Computed values

A Cl dopant on a C site (ClC) in 4H-CSi (4H polytype, charge 0, spin 1/2, on the hexagonal site of C, about Cs symmetry, nucleus: C with 4 Si at 1.83 to 1.91 Å, 1.83 Å from the atom with the most spin, mean of 2 alike) was studied in HSE06, where its carbon-13 contact hyperfine coupling equals 25.5 MHz, its anisotropic ¹³C HFC A$_{aniso}$ (A∥ = A$_{iso}$ + 2A_aniso) equals 2.45 MHz, its spin-up minus spin-down electron count in the atom's Voronoi cell equals 0.034 electrons, its l = 0 projected spin population in the atom's PAW sphere equals 0.004 electrons and its site-projected net spin of p character (PAW sphere) equals 0.006 electrons.